DFT results

| formula | space group | system | method | remark | result |
|---|---|---|---|---|---|
| orthorhombic MgGaNO | #29 | (100) surface plane, 11.2 Å thick film | LDA | - | IP 5.31 eV |
| orthorhombic ordered Cu5Hg2Al0.5Ga0.5 | #65 | - | WC | doubtful: it includes the strain energy of another functional's geometry | enthalpy of mixing ΔH_mix from the I4/mmm end members Cu5Hg2Al and Cu5Hg2Ga 0.430 meV/atom |
| tetragonal MnFeCo2Ni4 | #115 | substitutional Li impurity at the Mn site (Li_Mn), 1 of 4 replaced | PBEsol | - | substitution energy E_sub 0.47 eV |
| hexagonal close-packed aluminum | - | - | r2SCAN+SOC | - | DOS within ~0.4 eV of EF 0.403 states/eV per atom |
| trigonal ordered PtSSe0.6Te0.4 | #156 | substitutional Bi impurity at the Se site (Bi_Se) (site 1 of 3), 1 of 9 replaced | optB88-vdW | - | DOS within ~0.4 eV of EF 0.323 states/eV per atom |
| NbRuAl2 | P4/mmm | Cd substituting for Al, 25% Cd | r²SCAN | - | a-axis length 3.019 angstrom; cell length c 6.879 angstrom; ⟨d⟩ from the doped site to its 13 NNs 2.898 angstrom; volumetric strain based on volume per atom 4.638 % |
| Bi2Sb4SeTe8 | - | 2D sheet | r2SCAN+D3(BJ)-ATM | doubtful | IP 5.24 eV |
| rhombohedral V3Ru4Zn | #166 | (11-20) surface plane, 8.4 Å thick film | HSE06 | - | calculated bandgap 0.00 eV |